GGA-PBE run on MnSb (P63/mmc), (11-20) slab, 4.0 Å slab finished: magnetic moment = 1.54 μB/atom
PET-OMat-S (machine-learned potential) run on NbVC (P3m1), (11-20) slab, 4.5 Å slab finished: surface energy σ = 2.87 J/m²
GGA-PBEsol run on Ta6AuAg (Pm-3), Pd-on-Ag substitution, 1-in-4 replacement (remark: doubtful) finished: density of states within about 0.4 eV of the Fermi energy = 1.061 states/eV per atom
LDA run on W3Ge2Si4 (Fmm2) finished: density of states within about 0.2 eV of the Fermi energy = 0.132 states/eV per atom
optB88-vdW run on BeCl2 (P-3m1), nanosheet, layer count 1 finished: VBM depth below vacuum = 7.86 eV
PBE+rVV10L run on AgCuAl (P3m1), neutral Cu vacancy defect, 27-atom simulation cell (remark: doubtful: the k-mesh, or the interpolation on it, may be too coarse) finished: density of states within about 0.4 eV of the Fermi energy = 0.312 states/eV per atom
optB86b-vdW run on Ta2Nb4CN2 (C2), Pb-on-Nb substitution (site 1 of 2), 8.33% Pb doping finished: density of states within about 0.4 eV of the Fermi energy = 0.430 states/eV per atom
rigid-ion Morse (force field) run on MgSiO3 (C2/m) finished: wavenumber of the lowest-lying optical phonon at the Brillouin zone centre (negative if imaginary) = 150.2 cm⁻¹
GGA-PBE run on lithium niobite (LiNbO2), (11-20) slab, 4.4 Å slab finished: work function Φ = 2.96 eV
LDA run on FeCoNi (Imm2), (100) surface, 6.0 Å film finished: largest local magnetic moment (spin contribution) = 2.740 μB
GGA-PBE run on Ca2NH (P-3m1), (11-20) slab, 7.0 Å slab finished: EA = 1.60 eV
PBE+D3(BJ) run on WMoSe3Te (P3m1), neutral W vacancy defect, 24-atom simulation cell finished: average outward breathing displacement of the defect's nearest neighbours = -0.006 angstrom, greatest distance moved by any host atom = 0.079 angstrom